AlMo₅ in No. 65; HSE; density of electronic states g(E) within roughly 0.2 eV on either side of the Fermi level: 0.685 states/eV per atom; modulus of rigidity (Hill average): 108.5 GPa; VRH Young's modulus: 283.7 GPa; Hill-averaged Poisson ratio: 0.307; v_L (polycrystal): 6.516 km/s; S-wave velocity of the polycrystalline material: 3.437 km/s
TiV2TaC4 in R3m; HISS; density of electronic states g(E) within roughly 0.2 eV on either side of the Fermi level: 0.287 states/eV per atom
TiPt₂Al in No. 225; optB88-vdW; density of electronic states g(E) within roughly 0.2 eV on either side of the Fermi level: 0.834 states/eV per atom; mean magnitude of the group velocity on the Fermi surface: 3.897 10⁵ m/s
NiAu in P4/nmm; r²SCAN; density of electronic states g(E) within roughly 0.2 eV on either side of the Fermi level: 0.704 states/eV per atom; mean magnitude of the group velocity on the Fermi surface: 3.431 10⁵ m/s; spin polarization P close to the Fermi level: -62.94 %; maximum local spin moment: 0.764 Bohr magnetons
infinite-layer CaCuO₂; r²SCAN; density of electronic states g(E) within roughly 0.2 eV on either side of the Fermi level: 0.172 states/eV per atom; mean magnitude of the group velocity on the Fermi surface: 6.839 10⁵ m/s
SnRuGe in F-43m; HISS; density of electronic states g(E) within roughly 0.2 eV on either side of the Fermi level: 0.616 states/eV per atom; mean magnitude of the group velocity on the Fermi surface: 6.681 10⁵ m/s
ScCu4Cd in F-43m, on the lattice of ScCu4In; TM; density of electronic states g(E) within roughly 0.2 eV on either side of the Fermi level: 0.505 states/eV per atom
IrRhZnSi in No. 216; r2SCAN-L; density of electronic states g(E) within roughly 0.2 eV on either side of the Fermi level: 0.484 states/eV per atom; mean magnitude of the group velocity on the Fermi surface: 3.858 10⁵ m/s
NbW₂S₄Te₂ in No. 8, at 1.5 GPa; optB88-vdW; density of electronic states g(E) within roughly 0.2 eV on either side of the Fermi level: 0.415 states/eV per atom
RhIr₂ in No. 139, fixed RhCu₂ cell; vdW-DF2; density of electronic states g(E) within roughly 0.2 eV on either side of the Fermi level: 1.104 states/eV per atom; mean magnitude of the group velocity on the Fermi surface: 5.795 10⁵ m/s
TiTa₂Nb₃C₃ in No. 146; GGA-PBEsol; density of electronic states g(E) within roughly 0.2 eV on either side of the Fermi level: 0.602 states/eV per atom
δ-AuSn; r2SCAN-L; density of electronic states g(E) within roughly 0.2 eV on either side of the Fermi level: 0.327 states/eV per atom; mean magnitude of the group velocity on the Fermi surface: 11.42 10⁵ m/s
LaZr₂N₃ in No. 139; r2SCAN+SOC; density of electronic states g(E) within roughly 0.2 eV on either side of the Fermi level: 0.273 states/eV per atom
ordered Zr₀.₅Ti₀.₅Zn₂ in No. 216; WC; density of electronic states g(E) within roughly 0.2 eV on either side of the Fermi level: 0.701 states/eV per atom; spin polarization P close to the Fermi level: -24.68 %; maximum local spin moment: 1.057 Bohr magnetons
Ag2Sn in C2/c; SOGGA11; density of electronic states g(E) within roughly 0.2 eV on either side of the Fermi level: 0.278 states/eV per atom
ordered Ta₀.₅Nb₀.₅SiC₂ in No. 156, -3% isotropic strain within the (101̄0) plane; GGA-PBEsol (remark: doubtful); density of electronic states g(E) within roughly 0.2 eV on either side of the Fermi level: 0.331 states/eV per atom
NbZn₂Ga in No. 123; optB88-vdW; density of electronic states g(E) within roughly 0.2 eV on either side of the Fermi level: 0.214 states/eV per atom; mean magnitude of the group velocity on the Fermi surface: 7.296 10⁵ m/s
dihafnium nitride in No. 166; HSE; density of electronic states g(E) within roughly 0.2 eV on either side of the Fermi level: 0.528 states/eV per atom; mean magnitude of the group velocity on the Fermi surface: 5.458 10⁵ m/s
LaTaAsO in No. 129; r²SCAN; density of electronic states g(E) within roughly 0.2 eV on either side of the Fermi level: 0.431 states/eV per atom
MgIrAgIn in F-43m; HSE; density of electronic states g(E) within roughly 0.2 eV on either side of the Fermi level: 0.338 states/eV per atom; mean magnitude of the group velocity on the Fermi surface: 9.526 10⁵ m/s; modulus of rigidity (Hill average): 33.79 GPa; VRH Young's modulus: 92.92 GPa; C11: 136.0 GPa; C12: 117.7 GPa
Au₃GaAlSb₅ in No. 160; HSE; density of electronic states g(E) within roughly 0.2 eV on either side of the Fermi level: 0.436 states/eV per atom
CaCd₂Ag₂ in No. 139; HSE; density of electronic states g(E) within roughly 0.2 eV on either side of the Fermi level: 0.400 states/eV per atom
RhCu₅ in No. 123, fixed AuCu₅ cell; GGA-PBEsol; density of electronic states g(E) within roughly 0.2 eV on either side of the Fermi level: 0.724 states/eV per atom; intraband plasma frequency ω_p (isotropic average): 5.495 eV; ab-plane unscreened plasma frequency: 6.005 eV; intraband plasma energy for polarisation parallel to the c axis: 4.300 eV; ρ_0λ averaged over transport directions: 8.509 10⁻¹⁶ Ω m²; ρλ perpendicular to the c-axis: 7.047 10⁻¹⁶ Ω m²
nickel diphosphide in No. 58; mBEEF; density of electronic states g(E) within roughly 0.2 eV on either side of the Fermi level: 0.161 states/eV per atom